H-covered Si0.5Ge0.5(001)-2×1, strained to the lattice of Si (−2.0%), reaction H* + H* → H2(g) (recombinative desorption) at the two atoms of one dimer (Si-H and Ge-H), 2.36 nm² cell / RPBE//r2SCAN+rVV10 (remark: not checked against measurements; one random arrangement of the alloy; other bonds change too; the surface rearranged as it relaxed) / reaction energy with products at infinite separation: 1.25 eV / reaction energy ΔE before by-product desorption, products adsorbed: 1.27 eV / desorption energy E_des (gaseous product): -0.02 eV
Ge–Ge bond rupture on HF₂⁻ attack in aqueous medium (germanium represented by the cluster Ge(GeH₃)₂(OH)–GeH₃), 3 further explicit waters, etchant at 1 mol/L, direct path with no adduct / ωB97M-V/C-PCM//B3LYP-D4 (remark: this method missed its lab check) / reactant-complex free energy at 25 °C, referenced to the free reactants: 25.1 kJ/mol / free energy ΔG at 25 °C of the first activated complex, in which Ge-F forms as Ge-Ge breaks, taking the separated reactants as zero: 116.9 kJ/mol / ΔG of the intermediate vs. separated reactants (bond broken, new group bound to the center, 25 °C): 114.1 kJ/mol / free energy of the second transition state (3 hydrogen transfers) with respect to the isolated reactants at 25 °C: 134.0 kJ/mol / ΔGPC relative to isolated reactants (T = 25 °C): 30.7 kJ/mol
appearance of Sb⁺ from gas-phase SbH under electron impact (co-products: H + 2 e⁻) / CCSD(T)//ωB97X-D3(BJ) (remark: not checked against measurements; an atom's spin-orbit lowering may be too small) / 0 K thermochemical threshold energy: 11.12 eV
Ru(0001), with a quarter layer of O in hcp hollows (2×2), I atom (bonded to 3 Ru of the surface) of reacted SiH2I2 (split into HISi (on O and Ru), H (on Ru) and I (on Ru)), coverage 0.99 per nm² / RPBE ΔSCF on r2SCAN+rVV10 geometries (remark: its lab check passed, but had no case like this; other products may be lower) / I 3d5/2 core-level binding energy (CLBE, Fermi-level reference, aligned to one measured peak): 619.76 eV
bcc-W(110)/NiAl(110) (CsCl structure) heterointerface, listed from the bottom up, matched at 6:4 surface cells, strained by up to 2.2%, each crystal's close-packed rows turned from the last one's by 16° / LAK + Landauer transport (remark: the same calculation in r2SCAN missed its lab check on sharp joins of pure metals; an idealized interface) / area-normalized resistance: 2.80 fΩ m² / average probability that an electron coming from the lower W is reflected: 63.9 % / average electron reflection probability on incidence from the upper NiAl: 76.2 % / Landauer G/A: 0.2504 ×10¹⁵ S/m²
hexagonal La₂O₃ (P-3m1), Br substituting for O, on the 1a site with 6 La + 6 O neighbours at a mean 2.94 Å, with the pure elements as reservoirs / rev-vdW-DF2 with HSE06 band edges (remark: a lower state may be missing; not checked against measurements) / formation energy with the Fermi level at midgap: 2.96 eV / defect charge state q (EF at midgap): 1 e
Mo(110) with one threefold-site O atom per two top-layer Mo atoms (2×1 periodicity), C atom (bonded to 3 H and N; C-N 1.48 Å; one of 5 alike) of intact adsorbed HfCp(NMe2)3, coverage 0.89 per nm² / r2SCAN on r2SCAN+rVV10 geometries (remark: at best metastable, as a reacted form is lower) / atoms-in-molecules (AIM) charge on C in the ground state: 0.30 e / QTAIM charge of C in the presence of the core hole, including the hole's charge: -0.83 e / number of electrons gained by the adsorbate on core-hole formation from Bader analysis, which overestimates the charge transfer: 0.42 / range of initial-state C 1s core-level shifts among like atoms (max − min): 0.29 eV
monoclinic HfO₂, interstitial Ru, net spin 1 μB at charge +1 and 0 μB at charge 0 / HISS (remark: such values missed their lab check) / classical (Franck-Condon) emission energy for radiative electron capture at charge +1: 0.89 eV / E_opt (vertical), electron photoionization to the conduction band from charge 0: 2.81 eV